ordered Rb₀.₅K₀.₅C (space group Pnma, #62), Ba at the Rb position (BaRb), sublattice concentration 1/8; DFT-r2SCAN; net spin magnetic moment per cell 1 μ_B; max. atomic spin moment ms 0.139 μ_B
Ir₂Si (space group Fm3̄m, #225), Pb at the Si position (PbSi), sublattice concentration 1/8; DFT-r2SCAN; lattice parameter a 5.688 Å; ⟨d⟩ from the doped site to its 8 NNs 2.630 Å; ΔV/V (per-atom volumes) 4.272 %
ScRbTe₂ (112̄0) surface (space group R3̄m, #166), t_film = 6.4 Å; DFT-HSE06; computed Eg^dir 1.698 eV
ZnKRbGe (space group Amm2, #38); DFT-r2SCAN; effective mass of electrons 0.69 m0
AuAg₅Ti₄ (space group Amm2, #38); DFT-r2SCAN (remark: doubtful: the cell and its end members may not have kept one structure); formation energy referenced to the I4/mmm phases of Ti₂Au₃ and Ti₂Ag₃ -5.078 meV per atom
LaMg₂Ca (space group Fm3̄m, #225), neutral Mg vacancy (VMg), 32-atom supercell, elemental reference states; DFT-HSE06 (remark: doubtful: it includes the strain energy of another functional's geometry); defect formation energy 1.13 eV
GaLiS₂ (space group I4̄2d, #122); DFT-PBEsol; effective mass of electrons 0.33 m0
Rh₆MnSiAs₃ (space group P6̄m2, #187); DFT-PBEsol; N(E) within ~0.4 eV of EF 0.484 states/eV per atom; near-EF spin polarization -14.94 %; max. atomic spin moment ms 4.218 μ_B